Simulation summary

At the DD-r²SCAN level, a pair made of H at an interstitial site and a substitutional C impurity at the Si site (H_{i}–C_{Si}) in beta-N4Si3 [P6_3/m, #176] (total magnetic moment 1 μB for q = -2 and 0 μB for q = -3, metastable configuration at q = -2) (remark: one charge is never the lowest (negative U); such values missed their lab check) shows an energy released on relaxing charge state -2 from the equilibrium geometry of charge state -3 to its own of 2.34 eV, an electron–phonon coupling strength (Huang–Rhys factor) in charge state -2, from the geometry of charge state -3 of 55, a ħΩ (charge -2, -2/-3 configuration coordinate) of 40 meV, an energy released on relaxing charge state -3 from the equilibrium geometry of charge state -2 to its own of 2.62 eV, an electron–phonon coupling strength (Huang–Rhys factor) in charge state -3, from the geometry of charge state -2 of 40 and a ħΩ (charge -3, -2/-3 configuration coordinate) of 63 meV.

At the DD-r²SCAN level, an O interstitial (O_{i}) in low quartz (O2Si) (total magnetic moment 1 μB for q = -1 and 0 μB for q = -2, metastable configuration at q = -2) (remark: such values missed their lab check) shows an energy released on relaxing charge state -1 from the equilibrium geometry of charge state -2 to its own of 2.16 eV and an energy released on relaxing charge state -2 from the equilibrium geometry of charge state -1 to its own of 2.51 eV.

At the DD-r²SCAN level, a substitutional Se impurity at the O site (SeO) in α-Al2O3 (net spin moment: 1 μB for charge +5, 0 μB for charge +4) (remark: it has rearranged away from the named sites; an unsure charge correction; such values missed their lab check) shows an energy released on relaxing charge state +5 from the equilibrium geometry of charge state +4 to its own of 1.41 eV, an electron–phonon coupling strength (Huang–Rhys factor) in charge state +5, from the geometry of charge state +4 of 35, a ħΩ (charge +5, +5/+4 configuration coordinate) of 33 meV, an energy released on relaxing charge state +4 from the equilibrium geometry of charge state +5 to its own of 1.37 eV, an electron–phonon coupling strength (Huang–Rhys factor) in charge state +4, from the geometry of charge state +5 of 28 and a ħΩ (charge +4, +5/+4 configuration coordinate) of 41 meV.

According to DD-r²SCAN, a substitutional Ni impurity at the Ga site (NiGa) in monoclinic Ga2O3 (Ga site type: 6 × O at mean 2.00 Å, spin polarization 0 μB at q = +1 and 1 μB at q = 0) (remark: a lower electronic state was found; such values missed their lab check) has an energy released on relaxing charge state +1 from the equilibrium geometry of charge state 0 to its own of 1.10 eV, an electron–phonon coupling strength (Huang–Rhys factor) in charge state +1, from the geometry of charge state 0 of 21, a ħΩ (charge +1, +1/0 configuration coordinate) of 47 meV, an energy released on relaxing charge state 0 from the equilibrium geometry of charge state +1 to its own of 1.12 eV, an electron–phonon coupling strength (Huang–Rhys factor) in charge state 0, from the geometry of charge state +1 of 23 and a ħΩ (charge 0, +1/0 configuration coordinate) of 42 meV.

At the DFT (r2SCAN) level, Cu on Si's site in 4H-SiC [P63mc] (on the hexagonal site of Si, net spin 2 μB at charge +1 and 3 μB at charge 0) (remark: the spin is unsure; one charge would lose its carrier to a band; such values missed their lab check) shows an energy released on relaxing charge state +1 from the equilibrium geometry of charge state 0 to its own of 0.13 eV, an electron–phonon coupling strength (Huang–Rhys factor) in charge state +1, from the geometry of charge state 0 of 1.5, a ħΩ (charge +1, +1/0 configuration coordinate) of 51 meV, an energy released on relaxing charge state 0 from the equilibrium geometry of charge state +1 to its own of 0.15 eV, an electron–phonon coupling strength (Huang–Rhys factor) in charge state 0, from the geometry of charge state +1 of 1.7 and a ħΩ (charge 0, +1/0 configuration coordinate) of 59 meV.

According to DFT (r2SCAN), the Zr vacancy (VZr) in m-O2Zr (total magnetic moment 0 μB for q = -2 and 1 μB for q = -3, metastable configuration at q = -2) (remark: one charge is never the lowest (negative U); from an extrapolated curve; such values missed their lab check) has an energy released on relaxing charge state -2 from the equilibrium geometry of charge state -3 to its own of 2.56 eV and an energy released on relaxing charge state -3 from the equilibrium geometry of charge state -2 to its own of 4.02 eV.

According to DD-r²SCAN, a pair made of the N vacancy and a substitutional Si impurity at the Ga site (VN–SiGa) in GaN (net spin moment: 0 μB for charge +2, 1 μB for charge +1) (remark: the pair isn't bound at some charges; such values missed their lab check) has an energy released on relaxing charge state +2 from the equilibrium geometry of charge state +1 to its own of 0.68 eV, an electron–phonon coupling strength (Huang–Rhys factor) in charge state +2, from the geometry of charge state +1 of 22, a ħΩ (charge +2, +2/+1 configuration coordinate) of 26 meV, an energy released on relaxing charge state +1 from the equilibrium geometry of charge state +2 to its own of 0.68 eV, an electron–phonon coupling strength (Huang–Rhys factor) in charge state +1, from the geometry of charge state +2 of 21 and a ħΩ (charge +1, +2/+1 configuration coordinate) of 27 meV.

At the HISS level, N on O's site in InGaZnO4 [P2/m] (with its cations ordered, on the O site with 2 Ga + 2 Zn neighbours at a mean 1.99 Å, net spin 2 μB at charge +1 and 1 μB at charge 0, in a metastable form at charge 0) (remark: one charge is never the lowest (negative U); such values missed their lab check) shows an energy released on relaxing charge state +1 from the equilibrium geometry of charge state 0 to its own of 0.94 eV, an electron–phonon coupling strength (Huang–Rhys factor) in charge state +1, from the geometry of charge state 0 of 26, a ħΩ (charge +1, +1/0 configuration coordinate) of 30 meV, an energy released on relaxing charge state 0 from the equilibrium geometry of charge state +1 to its own of 1.11 eV, an electron–phonon coupling strength (Huang–Rhys factor) in charge state 0, from the geometry of charge state +1 of 28 and a ħΩ (charge 0, +1/0 configuration coordinate) of 35 meV.

At the DD-r²SCAN level, Zn on Si's site next to interstitial Ni in diamond cubic Si [Fd-3m] (net spin 2 μB at charge 0 and 1 μB at charge -1) (remark: the spin is unsure; such values missed their lab check) shows an energy released on relaxing charge state 0 from the equilibrium geometry of charge state -1 to its own of 0.09 eV, an electron–phonon coupling strength (Huang–Rhys factor) in charge state 0, from the geometry of charge state -1 of 5.3, a ħΩ (charge 0, 0/-1 configuration coordinate) of 17 meV, an energy released on relaxing charge state -1 from the equilibrium geometry of charge state 0 to its own of 0.09 eV, an electron–phonon coupling strength (Huang–Rhys factor) in charge state -1, from the geometry of charge state 0 of 5.1 and a ħΩ (charge -1, 0/-1 configuration coordinate) of 17 meV.

According to hybrid DFT (HSE06), a substitutional Ti impurity at the Ga site (TiGa) in AsGa (net spin moment: 0 μB for charge +1, 1 μB for charge 0) (remark: such values missed their lab check) has an energy released on relaxing charge state +1 from the equilibrium geometry of charge state 0 to its own of 0.13 eV, an electron–phonon coupling strength (Huang–Rhys factor) in charge state +1, from the geometry of charge state 0 of 6.0, a ħΩ (charge +1, +1/0 configuration coordinate) of 21 meV, an energy released on relaxing charge state 0 from the equilibrium geometry of charge state +1 to its own of 0.13 eV, an electron–phonon coupling strength (Huang–Rhys factor) in charge state 0, from the geometry of charge state +1 of 6.0 and a ħΩ (charge 0, +1/0 configuration coordinate) of 21 meV.

According to DD-r²SCAN, As on O's site in monoclinic HfO2 [P21/c] (on the O site with 3 Hf neighbours at a mean 2.08 Å, net spin 0 μB at charge +3 and 1 μB at charge +2, in a metastable form at charge +3) (remark: it has rearranged away from the named sites; one charge is never the lowest (negative U); such values missed their lab check) has an energy released on relaxing charge state +3 from the equilibrium geometry of charge state +2 to its own of 1.55 eV, an electron–phonon coupling strength (Huang–Rhys factor) in charge state +3, from the geometry of charge state +2 of 38, a ħΩ (charge +3, +3/+2 configuration coordinate) of 36 meV, an energy released on relaxing charge state +2 from the equilibrium geometry of charge state +3 to its own of 1.87 eV, an electron–phonon coupling strength (Huang–Rhys factor) in charge state +2, from the geometry of charge state +3 of 68 and a ħΩ (charge +2, +3/+2 configuration coordinate) of 24 meV.

According to hybrid DFT (HSE06), a substitutional Mn impurity at the La site (MnLa) in A-type La2O3 (total magnetic moment 3 μB for q = +1 and 4 μB for q = 0, metastable configuration at q = 0) (remark: one charge is never the lowest (negative U); such values missed their lab check) has an energy released on relaxing charge state +1 from the equilibrium geometry of charge state 0 to its own of 1.47 eV, an electron–phonon coupling strength (Huang–Rhys factor) in charge state +1, from the geometry of charge state 0 of 38, a ħΩ (charge +1, +1/0 configuration coordinate) of 35 meV, an energy released on relaxing charge state 0 from the equilibrium geometry of charge state +1 to its own of 1.65 eV, an electron–phonon coupling strength (Huang–Rhys factor) in charge state 0, from the geometry of charge state +1 of 46 and a ħΩ (charge 0, +1/0 configuration coordinate) of 33 meV.

At the DD-r²SCAN level, substitutional Au (AuGe) in Ge (net spin moment: 1 μB for charge 0, 0 μB for charge -1) (remark: the spin is unsure; such values missed their lab check) shows an energy released on relaxing charge state 0 from the equilibrium geometry of charge state -1 to its own of 0.04 eV, an electron–phonon coupling strength (Huang–Rhys factor) in charge state 0, from the geometry of charge state -1 of 4.0, a ħΩ (charge 0, 0/-1 configuration coordinate) of 9 meV, an energy released on relaxing charge state -1 from the equilibrium geometry of charge state 0 to its own of 0.05 eV, an electron–phonon coupling strength (Huang–Rhys factor) in charge state -1, from the geometry of charge state 0 of 4.6 and a ħΩ (charge -1, 0/-1 configuration coordinate) of 11 meV.

According to hybrid DFT (HSE06), the Ge vacancy (VGe) in zinc-blende Si0.5Ge0.5 (ordered alloy, total magnetic moment 2 μB for q = -2 and 1 μB for q = -3) (remark: the same atoms are lower as another defect; the spin is unsure; it has rearranged away from the named sites; such values missed their lab check) has an energy released on relaxing charge state -3 from the equilibrium geometry of charge state -2 to its own of 0.79 eV.

According to hybrid DFT (HSE06), the Hf vacancy (VHf) in zircon-type HfO4Si (net spin moment: 1 μB for charge +1, 0 μB for charge 0) (remark: such values missed their lab check) has an energy released on relaxing charge state +1 from the equilibrium geometry of charge state 0 to its own of 1.10 eV, an electron–phonon coupling strength (Huang–Rhys factor) in charge state +1, from the geometry of charge state 0 of 26, a ħΩ (charge +1, +1/0 configuration coordinate) of 34 meV, an energy released on relaxing charge state 0 from the equilibrium geometry of charge state +1 to its own of 1.51 eV, an electron–phonon coupling strength (Huang–Rhys factor) in charge state 0, from the geometry of charge state +1 of 32 and a ħΩ (charge 0, +1/0 configuration coordinate) of 42 meV.

At the DFT (r2SCAN) level, the O vacancy (VO) in ordered Hf0.5Zr0.5O2 [Pc, #7] (O site, 2 Hf + 1 Zr neighbours at a mean 2.11 Å, net moment 0 μB at charge +2 and 1 μB at charge +1) (remark: such values missed their lab check) shows an energy released on relaxing charge state +2 from the equilibrium geometry of charge state +1 to its own of 1.11 eV, an electron–phonon coupling strength (Huang–Rhys factor) in charge state +2, from the geometry of charge state +1 of 37, a ħΩ (charge +2, +2/+1 configuration coordinate) of 25 meV, an energy released on relaxing charge state +1 from the equilibrium geometry of charge state +2 to its own of 1.08 eV, an electron–phonon coupling strength (Huang–Rhys factor) in charge state +1, from the geometry of charge state +2 of 35 and a ħΩ (charge +1, +2/+1 configuration coordinate) of 25 meV.